Calculated properties

formula	space group	system	functional	remark	result
CoSi2	Fm-3m	free-standing 0.38 nm thick (110) film, 2 atomic layers	PBEsol on rescaled r2SCAN geometries	this method missed its lab check on elements' work functions	electron work function 4.87 eV
ruthenium (Ru)	#194	suspended (101̄0)-oriented film, 0.7 nm in thickness,, 6-atomic-layer film, two Ru-terminated surfaces, each with a first interlayer distance of 0.78 Å as cleaved, 8.7 N adatoms per nm² in an ordered array on the upper one	PBEsol on rescaled r2SCAN geometries	this method missed its lab check on elements' work functions	work function Φ averaged over both faces 5.28 eV